Calculations on H2* dissociation to 2 H* on PF3/Ir(111) at a coverage of 2.9 PF3/nm² (slab area 1.03 × 10⁻¹⁴ cm² per cell) with optB88-vdW//rev-vdW-DF2 (remark: the same calculation in rev-vdW-DF2 missed its lab check on clean surfaces' barriers; a stray imaginary mode, so a lower structure may lie near; the saddle is mainly another motion than the bond's breaking) yield a reaction barrier measured from the adsorbed reactant of 0.16 eV, an activation barrier for the back reaction starting from separately adsorbed products of 0.93 eV and an energy of the activated complex relative to the reactant in the gas phase of 0.02 eV.
With r²SCAN+rVV10//rev-vdW-DF2, we obtain for the dissociation step *RhCl(PF3)2 → *RhCl(PF3) + *PF3 on O/Rh(211) with 7.9 O atoms per nm² already on the surface (slab area 1.78 × 10⁻¹⁴ cm² per cell) (remark: the same calculation in rev-vdW-DF2 missed its lab check on clean surfaces' barriers; the surface itself rearranges; the layer rearranges into a higher form than its reference, and a lower one may exist; it may split as it lands; the barrier may be far too high, as the path may not begin at the reactant's lowest pose; the slab's lower magnetic state isn't used) a reaction barrier measured from the adsorbed reactant of 0.22 eV.
Calculations on the reaction Ru(Me-amd)2(CO)2* → Ru(Me-amd)(CO)2* + Me-amd* on Ru(0001) precovered with 12.6 Si per nm² (1.59 nm² cell, Me-amd: N,N'-dimethylacetamidinate) with rev-vdW-DF2 (remark: this method missed its lab check on clean surfaces' barriers; the surface itself rearranges; an adsorbed state may be short-lived; the layer has a lower arrangement that the search missed; the search may have missed a lower arrangement of the layer; the path may rise further; only an estimate, as no saddle converged) yield a reaction barrier measured from the adsorbed reactant of 0.01 eV.
With r²SCAN+rVV10//rev-vdW-DF2, we obtain for the reaction Ni(CH2CHCH2)(Cp)* → Ni(cyclo[CCHCHCHCH])(CH2CHCH2)* + H* on Al/Ni-terminated NiAl(110) precovered with 12.8 Al per nm² (slab area 0.94 × 10⁻¹⁴ cm² per cell) (remark: the same calculation in rev-vdW-DF2 missed its lab check on clean surfaces' barriers; the surface itself rearranges; a lower path, on which other bonds change too, may exist) a reaction barrier measured from the adsorbed reactant of 2.26 eV and an energy of the activated complex relative to the reactant in the gas phase of 0.30 eV.
With RPBE//rev-vdW-DF2, we obtain for the loss of one H atom from adsorbed CHNH to the Al/Ru-terminated RuAl(110) surface, leaving HCN* and H* a reaction barrier measured from the adsorbed reactant of 1.23 eV.
Calculations on the surface reaction MoCl4_ads → MoCl3_ads + Cl_ads on Mo(321) with 12.6 × 10¹⁴ cm⁻² of preadsorbed NH (slab area 1.11 × 10⁻¹⁴ cm² per cell) with r²SCAN+rVV10//rev-vdW-DF2 (remark: the same calculation in rev-vdW-DF2 missed its lab check on clean surfaces' barriers; it may split as it lands) yield a reaction barrier measured from the adsorbed reactant of 1.15 eV.
Calculations on the reaction Ti(N(CH3)2)3(Cp)* → Ti(cyclo[CCHCHCHCH])(N(CH3)2)3* + H* on Si-terminated C54-TiSi2(111) precovered with 2.8 (Cp) per nm² (slab area 1.82 × 10⁻¹⁴ cm² per cell) with r²SCAN+rVV10//rev-vdW-DF2 (remark: the same calculation in rev-vdW-DF2 missed its lab check on clean surfaces' barriers) yield a reaction barrier measured from the adsorbed reactant of 1.82 eV and an energy of the activated complex relative to the reactant in the gas phase of 1.05 eV.
Calculations on cleavage of Si3H8* into SiH3SiHSiH3* + H* on a CoSi2(111) slab terminated by Si and pre-covered by 3.4 acac per nm² (1.49 nm² cell, acac: acetylacetonate) with RPBE//rev-vdW-DF2 (remark: the layer has a lower arrangement that the search missed; the barrier may be too high, as the path starts above the reactants' lowest state; the surface itself rearranges; the layer rearranges into a higher form than its reference, and a lower one may exist; the barrier may be too low, as DFT didn't follow the whole path; the reactant is unbound in this method, so this means little) yield a reaction barrier measured from the adsorbed reactant of 2.31 eV.